DFT results

r2SCAN meta-GGA run on cubic Dy3Ni6Al2 (space group No. 229) finished: temperature coefficient of resistivity at 300 K = 0.37 % per K, electrical resistivity at 77 K = 10 micro-ohm cm, lowest 8 nm nanowire resistivity among the three axes at 300 K = 100 micro-ohm cm, current-weighted average electron MFP ⟨ℓ⟩ at 300 K = 4.6 nm, Drude momentum relaxation time at 300 K = 15 fs, electronic thermal conductivity from the Wiedemann–Franz law at 300 K = 10 W/(m K)
r2SCAN meta-GGA run on gamma-Ni2Zn11 finished: temperature coefficient of resistivity at 300 K = 0.35 % per K, electrical resistivity at 77 K = 1.6 micro-ohm cm, lowest 8 nm nanowire resistivity among the three axes at 300 K = 53 micro-ohm cm, current-weighted average electron MFP ⟨ℓ⟩ at 300 K = 30 nm, Drude momentum relaxation time at 300 K = 26 fs, electronic thermal conductivity from the Wiedemann–Franz law at 300 K = 83 W/(m K)
PBEsol with spin–orbit coupling run on Sc4Ir7Si6 (space group Im-3m) finished: temperature coefficient of resistivity at 300 K = 0.38 % per K, electrical resistivity at 77 K = 8.1 micro-ohm cm, lowest 8 nm nanowire resistivity among the three axes at 300 K = 82 micro-ohm cm, current-weighted average electron MFP ⟨ℓ⟩ at 300 K = 4.1 nm, Drude momentum relaxation time at 300 K = 13 fs, electronic thermal conductivity from the Wiedemann–Franz law at 300 K = 12 W/(m K)
r2SCAN meta-GGA run on tetragonal Cu7Ag (space group No. 123) finished: temperature coefficient of resistivity at 300 K = 0.36 % per K, electrical resistivity at 77 K = 0.34 micro-ohm cm, lowest 8 nm nanowire resistivity among the three axes at 300 K = 11 micro-ohm cm, current-weighted average electron MFP ⟨ℓ⟩ at 300 K = 35 nm, Drude momentum relaxation time at 300 K = 30 fs, electronic thermal conductivity from the Wiedemann–Franz law at 300 K = 340 W/(m K)
PBEsol with spin–orbit coupling run on cubic Nb3Sb (space group No. 223) finished: temperature coefficient of resistivity at 300 K = 0.37 % per K, electrical resistivity at 77 K = 8.4 micro-ohm cm, lowest 8 nm nanowire resistivity among the three axes at 300 K = 94 micro-ohm cm, current-weighted average electron MFP ⟨ℓ⟩ at 300 K = 5.7 nm, Drude momentum relaxation time at 300 K = 14 fs, electronic thermal conductivity from the Wiedemann–Franz law at 300 K = 11 W/(m K)
r2SCAN meta-GGA run on orthorhombic Cu2AlS3 (space group No. 44) finished: temperature coefficient of resistivity at 300 K = 0.38 % per K, electrical resistivity at 77 K = 5.8 micro-ohm cm, lowest 8 nm nanowire resistivity among the three axes at 300 K = 38 micro-ohm cm, current-weighted average electron MFP ⟨ℓ⟩ at 300 K = 6.7 nm, Drude momentum relaxation time at 300 K = 20 fs, electronic thermal conductivity from the Wiedemann–Franz law at 300 K = 19 W/(m K)
r2SCAN meta-GGA run on orthorhombic Sr3Al2Ge2 (space group No. 71) finished: temperature coefficient of resistivity at 300 K = 0.36 % per K, electrical resistivity at 77 K = 10 micro-ohm cm, lowest 8 nm nanowire resistivity among the three axes at 300 K = 57 micro-ohm cm, current-weighted average electron MFP ⟨ℓ⟩ at 300 K = 7.7 nm, Drude momentum relaxation time at 300 K = 14 fs, electronic thermal conductivity from the Wiedemann–Franz law at 300 K = 11 W/(m K)
PBEsol with spin–orbit coupling run on Hf5Si3 (space group P63/mcm) finished: temperature coefficient of resistivity at 300 K = 0.36 % per K, electrical resistivity at 77 K = 6.8 micro-ohm cm, lowest 8 nm nanowire resistivity among the three axes at 300 K = 37 micro-ohm cm, current-weighted average electron MFP ⟨ℓ⟩ at 300 K = 6.1 nm, Drude momentum relaxation time at 300 K = 15 fs, electronic thermal conductivity from the Wiedemann–Franz law at 300 K = 18 W/(m K)